Formula	Symmetry	Case	Method	Remark	Result
YPdTl	P31m	Au substituting for Tl, 1 in 9	PBEsol	-	density of states N(E) averaged over approximately E_F ± 0.4 eV 0.619 states/eV per atom
intermetallic Au₃In₂Sn	P2₁/m	-	MS-B86bl	-	density of states N(E) averaged over approximately E_F ± 0.4 eV 0.315 states/eV per atom
intermetallic Ba₂AuAg₃Sn₄	P-4m2	neutral Ag monovacancy (VAg) (5-fold site), supercell of 30 atoms	SCAN+rVV10	-	density of states N(E) averaged over approximately E_F ± 0.4 eV 0.473 states/eV per atom
intermetallic ZrPtIn₅	P4/mmm	Pd-for-Pt substitution (PdPt), 1 out of 4	r2SCAN+rVV10	-	density of states N(E) averaged over approximately E_F ± 0.4 eV 0.423 states/eV per atom
ZrTiSe₃Te	P3m1	Hf-for-Ti substitution (HfTi), 1 out of 4	HSE12s	doubtful	density of states N(E) averaged over approximately E_F ± 0.4 eV 0.143 states/eV per atom
RuCo₃Ge₃Si	R3	-	PBEsol	-	density of states N(E) averaged over approximately E_F ± 0.4 eV 0.616 states/eV per atom; electron spin polarization in an energy window around E_F -21.15 %; maximum local spin moment 0.291 μB
niobium tungsten sulfide (NbWS₄)	P1	neutral W monovacancy (VW), supercell of 36 atoms	r2SCAN	-	density of states N(E) averaged over approximately E_F ± 0.4 eV 0.499 states/eV per atom
intermetallic Ni₂Al₉	P2₁/c	Hg-for-Al substitution (HgAl) (site 5 of 5), 1 out of 36	rev-vdW-DF2	-	density of states N(E) averaged over approximately E_F ± 0.4 eV 0.325 states/eV per atom
intermetallic LaRu₂Ga₃	P6/mmm	neutral Ru monovacancy (VRu), supercell of 36 atoms	PBEsol	-	density of states N(E) averaged over approximately E_F ± 0.4 eV 0.803 states/eV per atom
intermetallic Mg₄PdBi	C2/c	neutral Bi antisite on the Mg site (BiMg) (4-fold site), supercell of 24 atoms	HISS	-	density of states N(E) averaged over approximately E_F ± 0.4 eV 0.271 states/eV per atom
UAsS	I4/mmm	neutral As monovacancy (VAs), supercell of 30 atoms	rVV10	-	density of states N(E) averaged over approximately E_F ± 0.4 eV 1.532 states/eV per atom; electron spin polarization in an energy window around E_F 67.76 %; maximum local spin moment 1.837 μB
zirconium ruthenium aluminum germanide (Zr₃RuAl₃Ge₂)	P31m	In-for-Ge substitution (InGe), 1 out of 6	r2SCAN	-	density of states N(E) averaged over approximately E_F ± 0.4 eV 0.504 states/eV per atom
Ba4PdZn3	Pmm2	Hg substituting for Zn (site 3 of 3), 1 in 12	AM05	-	density of states N(E) averaged over approximately E_F ± 0.4 eV 0.729 states/eV per atom
SnPt₄S₃Se₇	P3m1	As-for-S substitution (AsS) (site 2 of 3), 1 out of 12	rVV10	-	density of states N(E) averaged over approximately E_F ± 0.4 eV 0.261 states/eV per atom
intermetallic HfTiPd₄Al₂	P-6m2	Ge-for-Al substitution (GeAl), 1 out of 8	OFR2	-	density of states N(E) averaged over approximately E_F ± 0.4 eV 0.560 states/eV per atom
WP2	C2/m	Sb substituting for W, 1 in 12	HSE06	-	density of states N(E) averaged over approximately E_F ± 0.4 eV 0.262 states/eV per atom